the hcp Ru(0001) / 12.3 Cl atoms per nm² / hcp Ru(0001) junction, listed from the bottom up, close-packed rows parallel by GGA-PBEsol (remark: the same calculation in r2SCAN missed its lab check; an idealized interface; a small or negative work is unsure) -> work of separation (at the weakest cut) 0.02 J/m²
bcc tungsten (110) junction containing 3.5 chlorine atoms per square nanometre at the interface, bottom-to-top order, close-packed directions parallel by RPBE (remark: the same calculation in r2SCAN missed its lab check; an idealized interface; a lower structure may exist) -> work of separation (at the weakest cut) 3.07 J/m²
(10-14) twin interface in MoP (WC type) by r²SCAN (remark: not checked against measurements; a lower structure may exist) -> work of separation 3.43 J/m²
Σ81 (778)[1-10] symmetric tilt grain boundary in bcc Ta by RPBE (remark: not checked against measurements; a lower structure may exist; may depend on the cell's size) -> work of separation 3.95 J/m²
Σ5 (310)[001] symmetric tilt grain boundary in CsCl-type IrAl by RPBE (remark: not checked against measurements) -> work of separation 3.04 J/m²
(-201) twin interface in monoclinic ZrO$_{2}$ by GGA-PBEsol (remark: not checked against measurements) -> work of separation 1.70 J/m²
the (431) twin boundary in θ-CuAl2 by GGA-PBEsol (remark: not checked against measurements) -> work of separation 2.26 J/m²
the Σ3 (771)/(113)[1-10] asymmetric tilt grain boundary in diamond-cubic Ge by r²SCAN (remark: not checked against measurements; a lower structure may exist; may not be converged) -> work of separation 2.12 J/m²
symmetric Σ13 (510) [001] tilt boundary in face-centered cubic copper by r²SCAN (remark: not checked against measurements) -> work of separation 2.78 J/m²
Σ3 (110) twist grain boundary in bcc Nb by RPBE (remark: not checked against measurements) -> work of separation 3.63 J/m²
Ti-terminated C49 TiSi2(010) / 8 F atoms per nm² / Si2-terminated C49 TiSi2(010) junction, bottom-to-top order, close-packed directions parallel by RPBE (remark: the same calculation in r2SCAN missed its lab check; an idealized interface; the parted faces rebuild) -> work of separation (at the weakest cut) 0.46 J/m²
the Σ21 (111) twist grain boundary in fcc Ir by RPBE (remark: not checked against measurements) -> work of separation 3.39 J/m²
the Σ35 (513)[11-2] symmetric tilt grain boundary in L12 Al3Sc by r²SCAN (remark: not checked against measurements) -> work of separation 2.25 J/m²
fcc Al Σ67(337)/[1-10] symmetric tilt GB by RPBE (remark: not checked against measurements; a lower structure may exist; the work of separation may be too high; may depend on the cell's size) -> work of separation 1.40 J/m²
Σ15 (5-12)[11-2] symmetric tilt grain boundary in fluorite NiSi2 by RPBE (remark: not checked against measurements) -> work of separation 1.56 J/m²
Σ77 (645)[11-2] symmetric tilt grain boundary in diamond-cubic Si by GGA-PBEsol (remark: not checked against measurements; may depend on the cell's size) -> work of separation 2.40 J/m²